{"formula": "NaGeP", "sg": "P3m1", "xc": "M06-2X", "theoretical lowest direct bandgap [eV]": 4.484}
{"formula": "orthorhombic ordered Cs0.5Rb0.5S", "sg": "#44", "xc": "SevenNet-0 (machine-learned potential)", "wavenumber of the lowest-lying optical phonon at the Brillouin zone centre (negative if imaginary) [cm-1]": 60.21}
{"formula": "orthorhombic CdMg5S2Se3Te", "sg": "#25", "xc": "HSE06", "theoretical E_gap [eV]": 1.09}
{"formula": "cubic InPtSn", "sg": "#216", "xc": "PBEsol", "remark": "doubtful", "density of electronic states g(E) within roughly 0.4 eV on either side of the Fermi level [states/eV per atom]": 0.347, "ΔE_mix vs. Fm-3m PtSn2 and Fm-3m PtIn2 [meV/atom]": -29.09}
{"formula": "trigonal Ca3Se2Te", "sg": "#164", "case": "external pressure of 3 GPa", "xc": "PBEsol", "atomic volume [A^3/atom]": 25.7}
{"formula": "tetragonal CHf3N3Nb", "sg": "#107", "xc": "PBEsol", "bulk elastic modulus [GPa]": 280}
{"formula": "cubic Ba2InO6P", "sg": "#225", "case": "biaxially strained by +2.25% in the (001) plane, cell otherwise fixed", "xc": "HSE06", "mean nearest-neighbour distance [Å]": 2.020, "d_min(Ba–first shell) [Å]": 2.828, "longest center-to-vertex distance in the Ba coordination polyhedron [Å]": 2.855}
{"formula": "rhombohedral F6PbSr", "sg": "#148", "case": "[1-100], [11-20] shear strain component = +6.75%", "xc": "PBEsol", "remark": "doubtful: the cells may differ in a second way, such as a distortion that only some of them made, so their differences needn't come from the stated change", "static dielectric constant κ": 5.3}
{"formula": "NaAsTi2O6", "sg": "C2/m", "xc": "PBEsol", "electron effective mass [m₀]": 1.37}
{"formula": "tetragonal Ag2BInS4", "sg": "#82", "xc": "r²SCAN", "electron effective mass [m₀]": 0.20}
{"formula": "tetragonal MoNbRu4Ti2", "sg": "#123", "xc": "PBEsol", "remark": "without LO-TO splitting", "ω_max(Γ) [cm-1]": 271}
{"formula": "cubic CoGaHfRu", "sg": "#216", "xc": "HSEsol", "bulk elastic modulus [GPa]": 223}
{"formula": "rhombohedral F6NaRh", "sg": "#148", "xc": "r²SCAN", "remark": "without LO-TO splitting", "ω_max(Γ) [cm-1]": 650}
{"formula": "monoclinic AlNaSe2", "sg": "#5", "case": "+2.4% [010] uniaxial strain", "xc": "r²SCAN", "theoretical E_gap [eV]": 3.26}
{"formula": "PtMn3B2", "sg": "Fmm2", "xc": "optB86b-vdW", "density of electronic states g(E) within roughly 0.2 eV on either side of the Fermi level [states/eV per atom]": 0.839, "spin polarisation near the Fermi level [%]": 8.35, "largest atomic spin magnetic moment [Bohr magnetons]": 2.632}
{"formula": "orthorhombic ordered La2PtSi0.5Ge2.5", "sg": "#42", "xc": "r²SCAN", "atomic volume [A^3/atom]": 23.1}